{"formula": "BeGeAsP", "sg": "No. 9", "xc": "r2SCAN meta-GGA", "stiffness coefficient c46 [GPa]": -0.7}
{"formula": "Ga2TiO5", "sg": "P21", "xc": "r2SCAN meta-GGA", "stiffness coefficient c46 [GPa]": -12.0}
{"formula": "Ta2FePdSn2", "sg": "I-42d", "xc": "r2SCAN meta-GGA", "stiffness coefficient c11 [GPa]": 272, "stiffness coefficient c12 [GPa]": 123, "stiffness coefficient c13 [GPa]": 117, "stiffness coefficient c33 [GPa]": 281, "stiffness coefficient c44 [GPa]": 78.5, "stiffness coefficient c66 [GPa]": 72.9}
{"formula": "Ba2Ca2BiSbO", "sg": "No. 107", "xc": "r2SCAN+rVV10 and r2SCAN", "stiffness coefficient c11 [GPa]": 83.9, "stiffness coefficient c12 [GPa]": 34.3, "stiffness coefficient c13 [GPa]": 20.8, "stiffness coefficient c33 [GPa]": 77.0, "stiffness coefficient c44 [GPa]": 20.6, "stiffness coefficient c66 [GPa]": 54.7}
{"formula": "AgGaSiSe4", "sg": "No. 82", "xc": "r2SCAN+rVV10 and r2SCAN", "stiffness coefficient c16 [GPa]": 0.9}
{"formula": "RbCu2VS4", "sg": "No. 40", "xc": "r2SCAN meta-GGA", "stiffness coefficient c11 [GPa]": 43.1, "stiffness coefficient c12 [GPa]": 12.3, "stiffness coefficient c13 [GPa]": 11.9, "stiffness coefficient c22 [GPa]": 33.5, "stiffness coefficient c23 [GPa]": 15.3, "stiffness coefficient c33 [GPa]": 90.4}
{"formula": "Ga2Te2S", "sg": "Imm2", "xc": "r2SCAN+rVV10 and r2SCAN", "stiffness coefficient c11 [GPa]": 78.4, "stiffness coefficient c12 [GPa]": 5.6, "stiffness coefficient c13 [GPa]": 17.1, "stiffness coefficient c22 [GPa]": 97.5, "stiffness coefficient c23 [GPa]": 18.2, "stiffness coefficient c33 [GPa]": 35.6}
{"formula": "ordered Ta0.5Nb0.5VO3", "sg": "No. 146", "xc": "r2SCAN+U and HSE06", "stiffness coefficient c11 [GPa]": 250, "stiffness coefficient c12 [GPa]": 121, "stiffness coefficient c13 [GPa]": 156, "stiffness coefficient c33 [GPa]": 265, "stiffness coefficient c44 [GPa]": 107, "stiffness coefficient c14 [GPa]": -25.2}
{"formula": "cristobalite-type BAsO4", "xc": "r2SCAN meta-GGA", "stiffness coefficient c16 [GPa]": 0.1}
{"formula": "KB21H18", "sg": "No. 5", "xc": "r2SCAN meta-GGA", "stiffness coefficient c46 [GPa]": 1.5}
{"formula": "Aurivillius Bi2NbO5F", "sg": "No. 29", "xc": "r2SCAN meta-GGA", "stiffness coefficient c11 [GPa]": 173, "stiffness coefficient c12 [GPa]": 46.8, "stiffness coefficient c13 [GPa]": 11.0, "stiffness coefficient c22 [GPa]": 104, "stiffness coefficient c23 [GPa]": 29.0, "stiffness coefficient c33 [GPa]": 151}
{"formula": "Cd3BeO4", "sg": "Pmn21", "xc": "r2SCAN meta-GGA", "stiffness coefficient c11 [GPa]": 165, "stiffness coefficient c12 [GPa]": 110, "stiffness coefficient c13 [GPa]": 103, "stiffness coefficient c22 [GPa]": 176, "stiffness coefficient c23 [GPa]": 106, "stiffness coefficient c33 [GPa]": 189}
{"formula": "Cd2OS", "sg": "Cm", "xc": "r2SCAN meta-GGA", "stiffness coefficient c46 [GPa]": 5.1}
{"formula": "alpha-Pb3V2O8", "sg": "No. 5", "xc": "r2SCAN meta-GGA", "stiffness coefficient c46 [GPa]": -2.4}
{"formula": "TlBSe3", "sg": "No. 9", "xc": "r2SCAN meta-GGA", "stiffness coefficient c11 [GPa]": 33.8, "stiffness coefficient c12 [GPa]": 17.2, "stiffness coefficient c13 [GPa]": 14.9, "stiffness coefficient c22 [GPa]": 28.2, "stiffness coefficient c23 [GPa]": 5.3, "stiffness coefficient c33 [GPa]": 75.0}
{"formula": "Cu2GeS3", "sg": "No. 36", "xc": "r2SCAN meta-GGA", "stiffness coefficient c44 [GPa]": 27.8, "stiffness coefficient c55 [GPa]": 32.0, "stiffness coefficient c66 [GPa]": 35.6}
{"formula": "CsSiB3O7", "sg": "No. 33", "xc": "r2SCAN meta-GGA", "stiffness coefficient c44 [GPa]": 34.5, "stiffness coefficient c55 [GPa]": 8.5, "stiffness coefficient c66 [GPa]": 24.5}
{"formula": "GaWMoO6", "sg": "Pc", "xc": "r2SCAN+U and HSE06", "stiffness coefficient c44 [GPa]": 120, "stiffness coefficient c55 [GPa]": 119, "stiffness coefficient c66 [GPa]": 203, "stiffness coefficient c15 [GPa]": -7.1, "stiffness coefficient c25 [GPa]": 1.8, "stiffness coefficient c35 [GPa]": -3.8}
{"formula": "CuGe2P3", "sg": "No. 9", "xc": "r2SCAN meta-GGA", "stiffness coefficient c11 [GPa]": 185, "stiffness coefficient c12 [GPa]": 50.1, "stiffness coefficient c13 [GPa]": 39.8, "stiffness coefficient c22 [GPa]": 182, "stiffness coefficient c23 [GPa]": 40.1, "stiffness coefficient c33 [GPa]": 188}
{"formula": "AlAsS4", "sg": "No. 23", "xc": "r2SCAN+rVV10 and r2SCAN", "stiffness coefficient c11 [GPa]": 126, "stiffness coefficient c12 [GPa]": 0.1, "stiffness coefficient c13 [GPa]": 7.3, "stiffness coefficient c22 [GPa]": 12.5, "stiffness coefficient c23 [GPa]": 10.7, "stiffness coefficient c33 [GPa]": 14.3}
{"formula": "Ag2Cu2TiS4", "sg": "I-42m", "xc": "r2SCAN meta-GGA", "stiffness coefficient c11 [GPa]": 103, "stiffness coefficient c12 [GPa]": 40.8, "stiffness coefficient c13 [GPa]": 50.4, "stiffness coefficient c33 [GPa]": 92.3, "stiffness coefficient c44 [GPa]": 15.8, "stiffness coefficient c66 [GPa]": 33.5}
{"formula": "LiFeP2O7", "sg": "P21", "xc": "r2SCAN+U and HSE06", "stiffness coefficient c46 [GPa]": -9.2}
{"formula": "CaSb2F12", "sg": "No. 5", "xc": "r2SCAN+rVV10 and r2SCAN", "stiffness coefficient c44 [GPa]": 10.6, "stiffness coefficient c55 [GPa]": 16.3, "stiffness coefficient c66 [GPa]": 8.8, "stiffness coefficient c15 [GPa]": 4.8, "stiffness coefficient c25 [GPa]": -5.1, "stiffness coefficient c35 [GPa]": -0.2}
{"formula": "AgCuZnSiTe4", "sg": "No. 82", "xc": "r2SCAN+rVV10 and r2SCAN", "stiffness coefficient c11 [GPa]": 73.2, "stiffness coefficient c12 [GPa]": 45.3, "stiffness coefficient c13 [GPa]": 46.4, "stiffness coefficient c33 [GPa]": 73.5, "stiffness coefficient c44 [GPa]": 28.8, "stiffness coefficient c66 [GPa]": 28.0}
{"formula": "C5H4MgN2O5", "sg": "P21", "xc": "r2SCAN+rVV10 and r2SCAN", "stiffness coefficient c44 [GPa]": 18.7, "stiffness coefficient c55 [GPa]": 21.3, "stiffness coefficient c66 [GPa]": 20.2, "stiffness coefficient c15 [GPa]": -8.2, "stiffness coefficient c25 [GPa]": -5.1, "stiffness coefficient c35 [GPa]": -4.1}
{"formula": "NiCoP2O7", "sg": "C2", "xc": "r2SCAN+U and HSE06", "stiffness coefficient c46 [GPa]": -3.1}
{"formula": "MnS3O9", "sg": "No. 9", "xc": "r2SCAN+U and HSE06", "stiffness coefficient c11 [GPa]": 60.4, "stiffness coefficient c12 [GPa]": 14.1, "stiffness coefficient c13 [GPa]": 18.9, "stiffness coefficient c22 [GPa]": 25.6, "stiffness coefficient c23 [GPa]": 14.0, "stiffness coefficient c33 [GPa]": 15.5}
{"formula": "Sr2Nb2O7", "sg": "No. 36", "xc": "r2SCAN meta-GGA", "stiffness coefficient c11 [GPa]": 305, "stiffness coefficient c12 [GPa]": 59.7, "stiffness coefficient c13 [GPa]": 122, "stiffness coefficient c22 [GPa]": 130, "stiffness coefficient c23 [GPa]": 49.8, "stiffness coefficient c33 [GPa]": 190}
{"formula": "BaAl4Se7", "sg": "Pc", "xc": "r2SCAN+rVV10 and r2SCAN", "stiffness coefficient c44 [GPa]": 8.3, "stiffness coefficient c55 [GPa]": 22.5, "stiffness coefficient c66 [GPa]": 18.3, "stiffness coefficient c15 [GPa]": -0.2, "stiffness coefficient c25 [GPa]": 0.6, "stiffness coefficient c35 [GPa]": -0.6}
{"formula": "Ag2GeTe2S", "sg": "Cmc21", "xc": "r2SCAN+rVV10 and r2SCAN", "stiffness coefficient c11 [GPa]": 59.9, "stiffness coefficient c12 [GPa]": 44.1, "stiffness coefficient c13 [GPa]": 38.0, "stiffness coefficient c22 [GPa]": 71.5, "stiffness coefficient c23 [GPa]": 34.4, "stiffness coefficient c33 [GPa]": 76.5}
{"formula": "AgPSe2", "sg": "No. 19", "xc": "r2SCAN+rVV10 and r2SCAN", "stiffness coefficient c44 [GPa]": 11.7, "stiffness coefficient c55 [GPa]": 9.6, "stiffness coefficient c66 [GPa]": 7.1}
{"formula": "BaCu2HfS4", "sg": "I222", "xc": "r2SCAN meta-GGA", "stiffness coefficient c11 [GPa]": 84.7, "stiffness coefficient c12 [GPa]": 25.9, "stiffness coefficient c13 [GPa]": 22.9, "stiffness coefficient c22 [GPa]": 44.3, "stiffness coefficient c23 [GPa]": 18.5, "stiffness coefficient c33 [GPa]": 58.3}